First-principles data

Ba3TiNb2O10 [Cmcm]
functional: r²SCAN
magnetic moment per atom: 0.00 μ_B/atom

Li₄CuAs₂ [#160]
functional: r²SCAN
magnetic moment per atom: 0.00 μ_B/atom